Computed values

Formula	Symmetry	System	Functional	Remark	Work function [eV]
RuSeSn	-	thin film exposing the (010) face, ~9 Å thick, indexed on the ordered crystal's axes, outermost Se replaced by Te	MS1	-	4.4
Al$_{2}$AuZr$_{2}$	P4/mbm, tetragonal	(100)-oriented surface, 16.4 Å thick film	HISS+SOC	-	3.8
TiPdAu2	Pmmn	(001) surface, 9.9 Å film	rev-vdW-DF2	-	5.0
CuSn$_{4}$	P4/nbm, tetragonal	(100)-oriented surface, 6.3 Å thick film	HSE06	doubtful	4.2